First-principles data

Calculations on ordered KTa₀.₅Nb₀.₅O₃ in #225 with vdW-DF-cx yield an elastic Debye temperature of 647.7 K. With r²SCAN, we obtain for V substituting for Ti in TiW2 in Fd-3m (1 in 8) a substitution energy of 1.1 eV. Calculations on the (1 0 0) surface plane of barium zincate in #33 (12.6 Å film) with HISS yield an electron affinity of 0.6 eV. With HSE06, we obtain for the (1 1 0) surface plane of MgSc₄Zr in #123 (11.3 Å film) (remark: doubtful: it includes the strain energy of another functional's geometry) a surface energy of 1.2 J/m². Calculations on Ru substituting for Nb in D022 NbAl3 in I4/mmm (1 in 9) with MS2 yield a density of states within about 0.4 eV of the Fermi level of 0.207 states/eV per atom. Calculations on Fe₃Ge₂Pb in #191 with PBEsol+SOC yield a theoretical band gap of 0.0 eV. With r²SCAN, we obtain for the V_Sn⁰ defect in Ga₂SnY₅ in #69 (32-atom cell, from the pure elements) a formation energy of 4.0 eV. With HSE06, we obtain for MoSi₂Zr₂ in #127 a density of states within about 0.4 eV of the Fermi level of 0.284 states/eV per atom.